Simulation summary

Within DFT-PBEsol, the band of the Hf-O stretch of O bonded to Hf and In (mixed with the motion of the slab's own bonds; one mode per cell) at the reacting site after the step Hf-O-H* + InMe3 → Hf-O-InMe2* + CH4 (earlier: HfCl4 binds at O-H and loses Cl as HCl, then H2O replaces the grafted group's Cl with OH, releasing HCl (three times)) on α-cristobalite SiO2(101) with 4.9 single silanols per nm² (1.6 nm² cell) (remark: not checked against measurements; noisy force constants; the product may have lower forms; less sure, as it couples to atoms that were held) is found to have an IR band intensity per simulation cell (electric field along the surface normal) of 16 km/mol.